Computed values

According to DFT (r2SCAN), a V_Br (q = 0) center in Br2 Cd1 Cl2 Rb2 [I4/mmm, tetragonal] (35-atom cell, from the pure elements) has a formation energy of 3.42 eV. At the DFT (PBEsol) level, a Bi_Ca center (site 1 of 2) in Ca1 Mo1 O4 [C2/m, monoclinic] (1 in 4) shows a lattice constant a of 10.55 Å, a lattice constant b of 10.47 Å, a lattice constant c of 7.377 Å, a mean distance from the doped site to its 6 nearest neighbours of 2.594 Å and a change in volume per atom of 1.096 %. According to PET-OMat-S (machine-learned potential), the (100) surface plane of Ag3 In1 [Pmmn, orthorhombic] (4.7 Å film) has a surface energy of 0.60 J/m². According to DFT (PBEsol), a neutral Co vacancy in Ag3CuCo2Sn2 [R-3m] (32-atom cell, from the pure elements) has a formation energy of -0.48 eV. At the DFT (r2SCAN) level, a Si_Sb center (site 2 of 4) in a sheet of Sb4 Se3 Te3 (1 in 8) (remark: doubtful) shows an electron affinity of 4.90 eV. When undoped Zn2Mo3O8 (P63mc) is measured, the band gap is 1.9 eV. At the DFT (r2SCAN) level, Pb substituting for Mo in Zn2Mo3O8 [P63mc] (1 in 6) (remark: doubtful: this method may have relaxed the cell to another structure than the given one) shows a theoretical widest gap near the Fermi level of 0.222 eV and a theoretical gap between filled and empty levels of 0.222 eV. At the DFT (PBEsol) level, the (110) surface of Au2Al [Fm-3m] (8.5 Å film) (remark: doubtful) shows a work function of 4.73 eV. At the DFT (r2SCAN) level, a neutral Al-on-Ti antisite in ZrTi2Al5 [C2/m] (32-atom cell) shows a density of states within about 0.4 eV of the Fermi level of 0.437 states/eV per atom. According to DFT (r2SCAN), an Al_Ge center (site 2 of 2) in Ge1 Pd2 [P31m, trigonal] (1 in 9) has a substitution energy of -0.83 eV. At the DFT (PBEsol) level, a (100)-oriented film of Al5 Pd2 Zr1 (about 10 Å thick (on the ordered crystal's own axes), with In for the outermost Al) shows a mean distance to the nearest neighbour of 2.614 Å, a height between the outermost atoms of 9.198 Å and a distance from a replaced site to the nearest atom of the rest of the film of 2.642 Å. According to HISS, the (010) surface of ScZr4In [Cmmm] (7.1 Å film) has a theoretical band gap of 0.00 eV. According to DFT (r2SCAN), the (110) surface of ScZr4N5 [I4/m] (10.1 Å film) has a mean distance to the nearest neighbour of 2.179 Å, a distance between the film's outermost nuclei of 9.100 Å and a shortest distance between two atoms of 2.071 Å. At the r²SCAN+D3(BJ) level, a sheet of MgTe [R-3m] (2 layers) shows a cleavage energy of 0.22 J/m². According to DFT (r2SCAN), Au1 Ni1 Sn2 [Pmmn, orthorhombic] has a density of states within about 0.2 eV of the Fermi level of 0.411 states/eV per atom. According to DFT (r2SCAN), Nb1 Rh5 Zr6 [C2/m, monoclinic] has a lattice constant a of 8.135 Å, a lattice constant b of 13.86 Å and a lattice constant c of 4.632 Å. According to hybrid DFT (HSE06), a Ru_i (q = 0) center in Al3 Ga2 Ru1 Sc3 [P31m, trigonal] (27-atom cell, from the pure elements) (remark: doubtful: it includes the strain energy of another functional's geometry) has a formation energy of 1.81 eV. At the r²SCAN+rVV10 level, Ni1 O6 Sr1 Te1 [P312, trigonal] shows a formation energy of -1.71 eV per atom. According to PBEsol+DMFT, the (11-20) surface plane of Fe1 O2 Pt1 [R-3m, rhombohedral] (8.3 Å film) has a largest lasting moment of a d shell in the paramagnet of 4.715 μB and a largest instantaneous moment of a d shell of 4.743 μB. According to MACE-MPA-0 (machine-learned potential), Ca2 N3 P1 Sn1 Zr1 [Pm, monoclinic] has a shear modulus (Hill average) of 52.82 GPa, a Young's modulus (Hill average) of 133.1 GPa, a highest zone-centre vibration of the computed cell of 570.5 cm⁻¹, an energy of mixing from Ca2ZrSnN4 and Ca2ZrSnP4 in the P2/m structure of 128.3 meV/atom, a Poisson's ratio (Hill average) of 0.260 and a longitudinal speed of sound in a polycrystal of 5.817 km/s. According to DFT (PBEsol), the (11-20) surface plane of Au1 Fe1 O6 Sr2 [R-3, rhombohedral] (5.6 Å film) (remark: not the ground state) has a surface energy of 0.48 J/m². According to DFT (r2SCAN), a Si_Ge center in Fe1 Ga1 Ge1 [Fddd, orthorhombic] (1 in 12) (remark: doubtful) has a substitution energy of -0.16 eV. At the DFT (r2SCAN) level, a C_N center (site 4 of 4) in Mo7 N8 Ti1 [P-6m2, hexagonal] (3.12% C) shows a density of states within about 0.4 eV of the Fermi level of 0.422 states/eV per atom. According to AM05, a Ru_Rh center in B1 O3 Rh1 [R-3c, rhombohedral] (1 in 8) (remark: doubtful) has a theoretical widest gap near the Fermi level of 0.467 eV. At the MACE-MPA-0 (machine-learned potential) level, Bi substituting for Cd in NaTlCdTe2 [C2/m] (1 in 6) shows a substitution energy of 0.79 eV. According to hybrid DFT (HSE06), the (100) surface plane of Ir5 Ru4 V4 [I4/m, tetragonal] (14.5 Å film) has a density of states within about 0.2 eV of the Fermi level of 0.641 states/eV per atom. At the hybrid DFT (HSE06) level, Ga2 Ni1 V1 [P4/mmm, tetragonal] shows a density of states within about 0.2 eV of the Fermi level of 0.302 states/eV per atom and a mean Fermi velocity of 5.921 10⁵ m/s. At the DFT (PBEsol) level, the (110) surface plane of O2 Rh1 [Pa-3, cubic] (3.4 Å film) shows a theoretical band gap of 0.00 eV. At the r²SCAN+D3(BJ)-ATM level, the (110) surface plane of Ag4 Au4 Pt1 [I4/mmm, tetragonal] (12.1 Å film) shows a density of states within about 0.2 eV of the Fermi level of 0.227 states/eV per atom. According to DFT (PBEsol), a Sn_Al center (11-fold site) in Al3 Pt2 [P-3m1, trigonal] (1 in 27) has a substitution energy of 1.22 eV. According to DFT (PBEsol), Bi1 Cu2 Sc2 [P4/mbm, tetragonal] has a density of states within about 0.4 eV of the Fermi level of 0.555 states/eV per atom. At the DFT (r2SCAN) level, LaSc5Zn4 [P4/mmm] shows a density of states within about 0.2 eV of the Fermi level of 0.889 states/eV per atom. At the TASK level, Ba4Se3Te [I4/mmm] (remark: doubtful) shows an electron effective mass of 0.41 electron masses.